{"compound": "Co2(AsO4)Cl", "space_group": "P21/m", "method": "r2SCAN+U", "largest local spin moment inside an integration sphere [Bohr magnetons]": 2.59, "ΔE (lowest non-altermagnetic order minus lowest altermagnetic order) [meV per magnetic atom]": -12}
{"compound": "monoclinic Zr2Ta4Ga3C3", "space_group": "#15", "method": "r²SCAN", "main component V_zz of the EFG tensor at Zr [×10²¹ V/m²]": 1.87, "electric field gradient asymmetry η at the zirconium nucleus": 0.85, "Zr quadrupolar coupling constant C_Q (absolute value) [MHz]": 7.97, "highest Zr NQR frequency [MHz]": 2.16}
{"compound": "orthorhombic NiGeSe", "space_group": "#29", "method": "r²SCAN", "(ρλ)_max (worst transport axis) [×10⁻¹⁶ Ω m²]": 512}
{"compound": "trigonal Ba3Y2WO9", "space_group": "#164", "method": "GW (G₀W₀@r2SCAN)", "calculated band gap [eV]": 4.42}
{"compound": "PtV4S8", "space_group": "P63/mmc", "method": "r²SCAN", "magnetization M [μ_B/atom]": 0.00}
{"compound": "cubic ThB6", "space_group": "#221", "method": "r²SCAN", "absorption cross section per particle volume (C_abs/V) for a small sphere immersed in water, 400 to 700 nm [μm²/μm³]": 21, "absorption cross section per particle volume (C_abs/V) for a small sphere immersed in water, 700 to 1350 nm [μm²/μm³]": 12}
{"compound": "hexagonal Pd2Si3", "space_group": "#194", "method": "r²SCAN", "reflectivity (450 nm) [%]": 46, "reflectivity (550 nm) [%]": 44, "reflectivity (633 nm) [%]": 49, "reflectivity (650 nm) [%]": 49}
{"compound": "monoclinic Y6SnBi2Te3", "space_group": "#12", "method": "r2SCAN+rVV10", "reflectivity (450 nm) [%]": 36, "reflectivity (550 nm) [%]": 36, "reflectivity (633 nm) [%]": 35, "reflectivity (650 nm) [%]": 35}
{"compound": "monoclinic SnNbF6", "space_group": "#12", "method": "r²SCAN", "m_h* (11° from a*) [mₑ]": 3.1, "valence-band hole effective mass at an angle of 11° to c [mₑ]": 28, "hole mass along the b-axis [mₑ]": 34}
{"compound": "SnNb6S8", "space_group": "P-3", "method": "r²SCAN", "d_NN(Nb–S) [Å]": 2.47, "d_NN(Sn–S) [Å]": 3.17}
{"compound": "IrAgBi6", "space_group": "C2/m", "method": "r2SCAN+rVV10", "(ρλ)_max (worst transport axis) [×10⁻¹⁶ Ω m²]": 36.0}
{"compound": "monoclinic Cs2Nd2PaS6", "space_group": "#12", "method": "r2SCAN+rVV10", "average volume per atom [Å3/atom]": 33.0}